Calculated properties

compound	space group	theory	formation energy [eV/atom]	measured
UO3	Pm-3m	r²SCAN	-3.22	formation enthalpy = -1209 kJ/mol (δ, 298.15 K)
GaTa3O9	C2/c	HSE06	-2.57	-